## CeTe₄Br₆ (space group C2/m, No. 12)
r²SCAN+rVV10 results
E(VB) − E(VB−1): 0.08 eV

## cesium cerium magnesium selenide (Cs₂Ce₂MgSe₆) (space group C2/m, No. 12)
r²SCAN+rVV10 results
E(VB) − E(VB−1): 0.00 eV

## sodium barium palladium fluoride (Na₄BaPd₃F₁₂) (space group Im-3, No. 204)
DFT (r2SCAN) results
E(VB) − E(VB−1): 0.01 eV

## silver zinc fluoride (Ag₂Zn₃F₈) (space group C2/m, No. 12)
DFT (r2SCAN) results
E(VB) − E(VB−1): 0.04 eV